Task: estimate the LAK + Boltzmann transport result for fcc Cu(111) with 7.9 O atoms per nm², deposited at random and annealed (mean of 2 samples, 89 Å² surface cell) (remark: the same calculation in r2SCAN missed its lab check).
Answer: complement of the specularity parameter, 1 - p (0 for specular scattering) 0.752 and slope of film resistivity versus inverse thickness per surface, thick-film limit 8.83 μΩ cm nm

Task: estimate the LAK + Boltzmann transport result for fcc Ir(111) with one adsorbed Ru atom per cell (102 Å² surface cell) (remark: the same calculation in r2SCAN missed its lab check).
Answer: complement of the specularity parameter, 1 - p (0 for specular scattering) 0.750, slope of film resistivity versus inverse thickness per surface, thick-film limit 4.44 μΩ cm nm, cross section for diffuse scattering per defect 27.9 Å² and Δ(ρt) relative to the clean surface, per defect per nm² 1.65 μΩ cm nm